Simulation summary

compound, space group, method, remark, result
Au1 In1 Ti1, No. 194, r²SCAN, -, site magnetic moment (max.) 1.22 Bohr magnetons; saturation magnetization 0.00 T; unsigned degree of spin polarisation at EF 0.0 %; ferromagnetic stabilization energy relative to the lowest competing magnetic order -19 meV per magnetic atom
F6 Mo1 Sc1, No. 225, r²SCAN+U, -, site magnetic moment (max.) 1.75 Bohr magnetons; saturation magnetization 0.00 T; ferromagnetic stabilization energy relative to the lowest competing magnetic order -2 meV per magnetic atom
Li1 Mn1 Ni1 Si1, No. 216, GGA-PBE, -, site magnetic moment (max.) 3.41 Bohr magnetons; saturation magnetization 0.99 T; unsigned degree of spin polarisation at EF 100 %; ferromagnetic stabilization energy relative to the lowest competing magnetic order 214 meV per magnetic atom
Bi4 Cu2 Mn3 Sr1, No. 164, r²SCAN, -, site magnetic moment (max.) 4.29 Bohr magnetons; saturation magnetization 0.63 T; unsigned degree of spin polarisation at EF 51 %; ferromagnetic stabilization energy relative to the lowest competing magnetic order 4.7 meV per magnetic atom
BiNi9TeS8, P4/mmm, r²SCAN, the magnetic order is undecided, site magnetic moment (max.) 0.43 Bohr magnetons; saturation magnetization 0.00 T; unsigned degree of spin polarisation at EF 0.0 %; ferromagnetic stabilization energy relative to the lowest competing magnetic order -4 meV per magnetic atom
Fe1 Na2 O6 P1, No. 11, r²SCAN+U, -, site magnetic moment (max.) 3.86 Bohr magnetons; saturation magnetization 0.00 T; ferromagnetic stabilization energy relative to the lowest competing magnetic order -44 meV per magnetic atom
Ca3CoNi8, R-3m, r²SCAN, -, site magnetic moment (max.) 1.62 Bohr magnetons; saturation magnetization 0.30 T; unsigned degree of spin polarisation at EF 49 %; ferromagnetic stabilization energy relative to the lowest competing magnetic order 59 meV per magnetic atom
As3 Bi1 Mn2 Sr2, No. 8, r²SCAN, -, site magnetic moment (max.) 3.98 Bohr magnetons; saturation magnetization 0.00 T; unsigned degree of spin polarisation at EF 1 %; ferromagnetic stabilization energy relative to the lowest competing magnetic order -413 meV per magnetic atom